First-principles data

According to r2SCAN+U, delafossite CuO2Rh has an elongation of the equilibrium shape of 1.4, a flatness of the equilibrium shape of 1, a share of the equilibrium shape on its main form of face of 74 %, a mean surface energy of the equilibrium shape of 1.32 J/m², a formation energy of a 5 nm particle of -0.749 eV per atom and a sphericity of the equilibrium shape of 0.88.

According to r2SCAN+rVV10, the (20-25) face of AgAsF6 (R-3, #148) (remark: a learned potential puts a cut that couldn't be used 0.35 J/m² lower) has a semilocal electron affinity of 4.48 eV and a semilocal ionisation energy of 7.26 eV.

At the r2SCAN level, Cu2PtSc (P4/mmm, #123) shows a bulk modulus of 147 GPa.

At the r2SCAN+rVV10 level, GeInNaSe4 (P2_1/c, #14) shows a volume of 29 Å³ per atom.

At the r2SCAN level, Co3O10Ra4 (P2_1/c, #14) shows a largest atomic moment of 0.81 μB, a magnetisation of 0.00 T and a lead of parallel spins over the best other order of -65 meV per magnetic atom.

At the r2SCAN level, the (010) face of pucherite (BiO4V) shows an ionization energy of 7.7 eV.

According to r2SCAN, In16O40Pb7Sn (Fmm2, #42) has a magnetic moment of 0.0 μB per atom.

At the r2SCAN+rVV10 level, Ga2Ge2Na (Imm2, #44) shows a formation energy of -0.1 eV per atom.

At the r2SCAN level, the (010) face of CuNTi2 (Cmcm, #63) shows a work function of 4.7 eV.

At the r2SCAN level, the (100) face of DyScTe (P4/nmm, #129) shows a work function of 3.2 eV.

At the r2SCAN+rVV10 level, PbPt2Te3 (P-3m1, #164) shows a magnetic moment of 0.0 μB per atom.

According to PBEsol, Hf3In4 (P4/mbm, #127) has a density of 10.42 g/cm³, an energy above competing phases of 134 meV/atom and a states at Fermi level of 0.75 per eV per atom.

At the HSE06 level, Sr3AsN (Pm-3m) shows a theoretical band gap of 1.2 eV.

According to r2SCAN, Cu2GeS2Se (Imm2, #44) has a volume of 19 Å³ per atom.

According to HSE06, ZnInAlO4 (R3m) has a theoretical least direct gap of 3.66 eV.

According to r2SCAN+rVV10, In15RhSe16S8 (P1) has a volume of 32 Å³ per atom.

At the r2SCAN+rVV10 level, Ba2Cu2HfS5 (C2/m, #12) shows a density of 5.63 g/cm³, an energy above competing phases of -29 meV/atom and a cohesive energy of 5.16 eV/atom.

According to r2SCAN, the (110) face of Cu3GaSe4 (I-42m, #121) has a surface energy of 0.5 J/m².

According to r2SCAN+rVV10, GeLa5Sn2 (Pbam, #55) (remark: the magnetic order is undecided) has a largest atomic moment of 0.36 μB, a magnetisation of 0.12 T and a size of the spin polarisation at Fermi level of 40 %.

According to r2SCAN+U, the (001) face of inverse trirutile Cr2O6W (P4_2/mnm, #136) has a surface energy of 1.7 J/m².

At the r2SCAN level, the (21-30) face of Cu4InMn (P6_3mc, #186) shows a surface energy of 1.5 J/m².

According to r2SCAN+rVV10, HSeTi (P-6m2, #187) has a density of 5.79 g/cm³, a cohesive energy of 4.14 eV/atom and a states at Fermi level of 0.561 per eV per atom.

According to r2SCAN, interstitial F in Ca4Pd3Cu (Pmm2) has a binding energy of one added F atom of 5.00 eV, a volume that one added F atom takes up of 5.5 Å³ and a change of the cell's net moment with one F atom added of 0.00 μB.

At the r2SCAN level, NaLaAgSi3 (Fmmm) shows a density of 4.39 g/cm³, an energy above competing phases of -5 meV/atom, a cohesive energy of 4.06 eV/atom and a states at Fermi level of 0.12 per eV per atom.